Calculated properties

Calculations on the reaction AlCl3(g) → AlCl2* + Cl* (dissociative adsorption) at two neighbouring atoms of a step's edge (bare C and bare C) on stepped (0001) surface of 4H-SiC (bilayer step height), all other surface sites capped by H (in-plane supercell area 2.62 nm²) with r2SCAN+rVV10 (remark: the saddle covers only a later part of the step) yield a zero-point correction to the activation barrier (from the start of the path) of -0.01 eV and a zero-point correction to the transition-state energy (relative to the separated reactants) of 0.05 eV.
Calculations on the reaction of MoO2F2 with HI to form MoO2FI and HF in the gas phase with ωB97M-V//ωB97X-D3(BJ) yield a Eckart tunneling factor at the highest transition state (100 °C) of 1.5, a Eckart tunneling factor at the highest transition state (200 °C) of 1.3, a Eckart tunneling factor at the highest transition state (300 °C) of 1.2 and a Eckart tunneling factor at the highest transition state (400 °C) of 1.1.
Calculations on the (21-30)-oriented 180° domain wall in LiI with the wurtzite structure (IDB*-type boundary kinked every 2½ cells, advancing by displacement of its kinks, biaxially strained by -3% in the plane normal to the polar axis) with r2SCAN+rVV10 yield a mean bond length of Li (inside a domain) of 2.723 Å, a mean bond length of Li (at the wall) of 2.720 Å and a mean bond length of Li (at the moving wall's transition state) of 2.712 Å.
With LC-ωPBE-D3(BJ)/SMD//B3LYP-D4, we obtain for aqueous-phase scission of the aluminum–oxygen bond in Al(OH)2(H2O)-OAl(OH)2(H2O) (a molecular model for Al2O3) by H2SO4 (via initial addition of the incoming ligand to the metal, 1 M etchant as a preformed complex, 3 added explicit waters) (remark: this method missed its lab check; in ωB97M-V/SMD it lies below a neighboring minimum, so is no barrier from that side; includes the metal's uptake of water; the metal may hold too few waters; forms with a further bridge, which can be much lower, were left out) a Gibbs energy of the first transition state relative to the separated reactants (Al-O forms, 25 °C) of -37.8 kJ/mol.
Calculations on a Zn atom (bonded to 5 O; 3.98 Å from the defect) at interstitial H (charge -1; as a hydroxyl; nearest metals In at 2.5 Å, Ga at 2.6 Å, Ga at 2.7 Å, In at 2.8 Å and Ga at 2.9 Å) in amorphous InGaZnO4 (a-InGaZnO4) with DFT (r2SCAN) (remark: not checked against measurements; a learned potential made the glass; metals trap two of the electrons, and in HSE06 such forms are almost never as stable as charge +1; without the cell's charged background, about 0.2 eV higher per unit of positive charge; with the core hole its sign may differ) yield an initial-state Zn 1s binding-energy shift (relative to its element's mean in the defect-free film) of -0.07 eV and an initial-state Zn 1s binding-energy shift (relative to the same atom without the defect) of 0.08 eV.
With DFT (r2SCAN), we obtain for polar orthorhombic (space group No. 29) ZrO2 co-substituted with Gd (6.25% of cation sites) and Si (3.12% of cation sites) plus compensating O-site vacancies (1.56% of O sites) (zero external stress, random alloy modelled by one Zr29Gd2SiO63 SQS) (remark: not checked against measurements) a lattice constant a of 5.291 Å, a lattice constant b of 5.095 Å and a lattice constant c of 5.122 Å.
Calculations on the gas-phase dissociation NbO(OMe) → NbO + OCH3 with B2GP-PLYP-D3(BJ)//ωB97X-D3(BJ) (remark: not checked against measurements) yield a bond dissociation energy at 0 K of 4.26 eV.
Calculations on a C atom (bonded to 3 C) of intact adsorbed Pt(MeCp)Me3 on bare Si(100) p(2×2) surface with tilted dimers (θ = 0.85 nm⁻²) with HSE06 ΔSCF on r2SCAN+rVV10 geometries (remark: not checked against measurements; partly dissociated, with a bond stretched by over 18%; at best metastable, as a reacted form is lower; less sure, as electrons probably drifted into a level that the hole pulls down) yield a core-level C 1s binding-energy shift (relative to C bonded to 3 C and Pt in gaseous Pt(MeCp)Me3) of -1.06 eV.
Calculations on wurtzite GaN co-doped with Zn on 8.33% of cation sites and O on 8.33% of anion sites (fully relaxed, single Ga44Zn4N44O4 SQS, single domain) with hybrid DFT (HSE06) (remark: not checked against measurements) yield a piezoelectric constant e33 of 0.79 C/m², a piezoelectric constant e31 of -0.41 C/m², a piezoelectric constant e15 of -0.29 C/m² and a piezoelectric constant e31,f of a clamped film of -0.61 C/m².
With DFT (r2SCAN), we obtain for amorphous Ru37Ta37N26 (without spin) (remark: not checked against measurements; a learned potential made the glass) a density of 13.24 g/cm³ and a density of states at the Fermi level of 0.48 states/(eV atom).
Calculations on an O vacancy (charge +1; the missing O was bonded to 3 In; nearest metals In at 1.9 Å, In at 2.1 Å, In at 2.2 Å, Zn at 3.5 Å and Zn at 3.6 Å) in amorphous InZnO_x (In/Zn = 2/1) with LAK on r2SCAN geometries (remark: not checked against measurements; a learned potential made the glass; the structure isn't a minimum in HSE06; it may ionize in a larger cell; this form is never the stable one in HSE06) yield a standard deviation of the whole ESR pattern from In, Ga and H hyperfine splittings of 219.9 mT, a standard deviation of the whole ESR pattern from In, Ga and H hyperfine splittings (without the nucleus that adds most) of 53.4 mT and a participation ratio of the spin (as a share of a cell of about 170 atoms) of 0.073.
With DFT-PBEsol, we obtain for Pt migration by the vacancy mechanism in Mo (Im-3m) (path: the lowest for long-range travel, on Mo's site, paired with a vacancy of Mo) (remark: a rival form or path lies close; this method missed its lab check) a lowest principal value of the saddle's elastic dipole less the ground state's orientation average (positive if it expands the crystal) of -4.0 eV, a middle principal value of the saddle's elastic dipole less the ground state's orientation average (positive if it expands the crystal) of 0.7 eV and a highest principal value of the saddle's elastic dipole less the ground state's orientation average (positive if it expands the crystal) of 4.7 eV.
Calculations on adsorbed CH3CCH2 on Al-terminated RuAl(100) with optB88-vdW//rev-vdW-DF2 (remark: the same calculation in rev-vdW-DF2 missed its lab check) yield a formation energy (against CH4(g) and H2(g)) of 2.50 eV.
Calculations on an antiparallel bilayer of HfSe2 with its upper layer shifted 5/12 of the cell's long diagonal from AbC CbA stacking (sites lettered from the bottom, anions in capitals, AbC AcB is at 1/3) with r2SCAN+rVV10 (remark: not checked against measurements) yield an energy relative to AbC AcB stacking of 7.31 meV per unit cell, an interlayer spacing between the facing atomic planes of 3.247 Å and an electrostatic potential step (vacuum above minus below) of 40.7 mV.
Calculations on TaCl5(ads) on bare β-phase Ga2O3(010) (coverage 0.73 per nm², reacted: split into TaCl4 (on Ga and O) and Cl (on Ga), 1 Ta-Cl bond opened) with HSE06-D3//r2SCAN+rVV10 (remark: not checked against measurements; the surface is metastable, as it has a lower form; other products may be lower) yield a reactive adsorption energy from the gas (negative if exothermic) of -5.46 eV.
With r2SCAN on r2SCAN+rVV10 geometries, we obtain for a free-standing slab model of the (100) surface of polar orthorhombic Pmn2_1 HfO2 containing 5 cation layers (bare slab, Miller indices for a 3.4 × 5.1 × 3.8 Å cell) (remark: not checked against measurements) a surface energy (mean of both faces) of 2.02 J/m², an energy relative to the bulk monoclinic (P21/c) phase of 1106.5 meV per cation, an energy of the crystal that it was cut from relative to the bulk monoclinic (P21/c) phase of 125.0 meV per cation and a magnitude of the difference between its faces' vacuum levels of 0.00 eV.
With r2SCAN+rVV10 with HSE06 band edges, we obtain for Ru on Hf's site in 1T-HfS2 (P-3m1) (remark: such peaks were too low in GaN) an emission peak if radiative (electron capture at charge 0) of 0.81 eV.
Calculations on the surface step with line direction [001] on the (110) plane of MoSi2 (molybdenum disilicide) (C11b structure, unreconstructed, one layer high, from the vicinal (310) surface with terraces 4.5 Å wide) with RPBE on rescaled PBEsol geometries (remark: such dipoles came out smaller than the few measured ones) yield a step dipole moment per period (positive if it lowers the work function) of -0.428 D.
Calculations on the gas-phase dissociative ionization e⁻ + Zn(OSiMe3) → Zn⁺ + OSiMe3 + 2 e⁻ with PBE0-D3(BJ)//ωB97X-D3(BJ) (remark: not checked against measurements) yield a thermochemical threshold energy at 0 K of 11.23 eV.
With scalar-relativistic LDA, we obtain for a two-atom system of uncharged Ti and Sb in free space (CM-frame energies, classical scattering off the repulsive wall of the lowest electronic state found) (remark: not checked against measurements) a momentum-transfer cross section (at 100 eV) of 4.59 Å², a momentum-transfer cross section (at 300 eV) of 2.79 Å², a momentum-transfer cross section (at 1000 eV) of 1.44 Å² and a momentum-transfer cross section (at 3000 eV) of 0.739 Å².
With HSE06-D3(BJ)//r2SCAN+rVV10, we obtain for the reaction MoOF3* + H2 → MoHOF2* + HF on amorphous SiO2 with 4.1 OH per nm², carrying the product of O-H* + MoOF4 → O-MoOF3* + HF (1.45 nm² cell) (remark: not checked against measurements; one patch of a glass that a learned potential made; the slab has a lower form) an activation barrier (from the adsorbed state) of 1.79 eV, a transition-state energy (relative to the separated reactants) of 1.67 eV, a reaction energy (from the separated reactants to the adsorbed products) of 1.07 eV, a reaction energy (from the separated reactants to the separated products) of 1.09 eV and a desorption energy of the gaseous product of 0.02 eV.
Calculations on the elementary step Al(CH3)F2* → AlF2* + CH3* on Al-terminated γ-phase TiAl(110) with RPBE//rev-vdW-DF2 (remark: only an estimate, as no saddle converged) yield an activation barrier from the adsorbed reactant of 0.85 eV and an energy of the transition state relative to the gas-phase reactant of -0.44 eV.
With DFT (r2SCAN), we obtain for polar orthorhombic (Pca21) HfO2 with Ti on 6.25% of the cation sites ((001) film at -1% biaxial strain, one quasi-random Hf30Ti2O64 cell, uniform polarization reversal through the tetragonal structure) (remark: the same calculation in r2SCAN+rVV10 missed its lab check; real films switch at far lower fields) an intrinsic coercive field from the path's steepest slope (forward) of 16.3 MV/cm and an intrinsic coercive field from the path's steepest slope (backward) of 19.2 MV/cm.
With RPBE//r2SCAN+rVV10, we obtain for the reaction Mg (adatom) + Al (top layer) → Mg (top layer) + Al (adatom) (an adatom's exchange into the top layer) on clean (11-20) surface of AlN (in-plane supercell area 1.07 nm²) (remark: not checked against measurements) an activation barrier of 1.46 eV and a reverse barrier of 0.94 eV.
Calculations on dicobalt hexacarbonyl tert-butylacetylene adsorbed on AlN(0001), with NH2 on three in four of the top Al atoms and NH3 on the rest (molecular adsorption, coverage 1.00 nm⁻²) with RPBE-D3//r2SCAN+rVV10 (remark: not checked against measurements; the slab has an unscreened polarization field) yield an adsorption energy (negative if bound) of -0.91 eV.
Calculations on Pd3Pb (Pm-3m) (r2SCAN structure) with PBEsol + Boltzmann transport with a constant mean free path (remark: not checked against measurements) yield a transverse orbital magnetoresistance Δρ/ρ (averaged over three axes, with field times mean free path at 100 T nm) of 3.8 %, a transverse orbital magnetoresistance Δρ/ρ (averaged over three axes, with field times mean free path at 1000 T nm) of 93 %, a longitudinal orbital magnetoresistance Δρ/ρ (averaged over three axes, with field times mean free path at 100 T nm) of 0.88 % and a longitudinal orbital magnetoresistance Δρ/ρ (averaged over three axes, with field times mean free path at 1000 T nm) of 4.8 %.
With rev-vdW-DF2, we obtain for ScCp3 adsorbed on Al/Sc-terminated Al3Sc(111) (remark: this method missed its lab check on binding energies) a harmonic free energy of adsorption at 10 Pa (200 °C) of -0.11 eV, a harmonic free energy of adsorption at 10 Pa (300 °C) of 0.16 eV and a harmonic free energy of adsorption at 10 Pa (400 °C) of 0.44 eV.
Calculations on F-atom loss on electron ionization of gaseous ReF2 (products: ReF⁺ + F + 2 e⁻) with CCSD(T)//ωB97X-D3(BJ) (remark: not checked against measurements) yield a thermochemical threshold energy at 0 K of 13.57 eV.
With hybrid DFT (HSE06), we obtain for Ta_Si in zinc-blende Si0.5Ge0.5 (atomically ordered alloy, net magnetization 0 μB/cell (q = +1), 1 μB/cell (q = 0), metastable structure at q = +1) (remark: such values missed their lab check) an emission width at 0 K (electron capture at charge +1) of 0.06 eV.
Calculations on the reaction SiH2(NEt2)2 → SiH(NEt2)2* + H* (SiH2(NEt2)2 = bis(diethylamino)silane) on bare tungsten(110) (in-plane cell area 1.13 nm²) with RPBE//r2SCAN+rVV10 (remark: r2SCAN+rVV10 missed its lab check on barriers) yield a transition-state energy (relative to the separated reactants) of -1.32 eV.
With ωB97M-V//ωB97X-D3(BJ), we obtain for the gas-phase dissociation GaCl3(thf)⁺ → GaCl2(thf)⁺ + Cl (thf: tetrahydrofuran) (remark: not checked against measurements) a dissociation energy at 0 K of 0.79 eV.
With rev-vdW-DF2, we obtain for Bi_2 cluster on an h-BN monolayer (lowest-energy structure found, unreacted with the surface) (remark: the same calculation in r2SCAN+rVV10 missed its lab check) a binding energy per atom against isolated adatoms (positive if bound) of 1.45 eV, an energy to detach one atom as an isolated adatom of 2.91 eV and a binding energy per atom against free atoms (positive if bound) of 1.64 eV.